Simulation summary

Sr2CoMnO5 in P4/mmm, +2.4% uniaxial strain along [001] by PBE → cell length a 5.455 Å, unit cell dimension c 3.873 Å, D_calc 5.318 g/cm³, average distance from each atom to its closest neighbor 2.078 Å, shortest O–neighbor distance in the first coordination shell 1.875 Å, d_max from O to its first coordination shell 1.982 Å
orthorhombic MoAg in Cmmm, #65, +1.6% equibiaxial strain in (001) by PBEsol → cell length a 3.457 Å, b-axis length 4.080 Å, unit cell dimension c 4.544 Å, D_calc 10.56 g/cm³, average distance from each atom to its closest neighbor 2.674 Å, shortest Mo–neighbor distance in the first coordination shell 2.674 Å
orthorhombic CaHf2O5 in Cmcm, #63 by r2SCAN → cell length a 3.944 Å, b-axis length 10.69 Å, unit cell dimension c 10.91 Å, D_calc 6.886 g/cm³, average distance from each atom to its closest neighbor 2.046 Å, shortest Hf–neighbor distance in the first coordination shell 1.968 Å
monoclinic TiVO4 in Pc, #7, +3% equibiaxial strain in (010) by PBEsol → cell length a 5.577 Å, b-axis length 4.411 Å, unit cell dimension c 5.561 Å, D_calc 4.367 g/cm³, average distance from each atom to its closest neighbor 1.844 Å, shortest Ti–neighbor distance in the first coordination shell 1.832 Å